Computed values

CoCu [P6_3/mmc, hexagonal] was studied in DFT (PBEsol) (remark: without LO-TO splitting), where its ω_max(Γ) equals 283 cm⁻¹.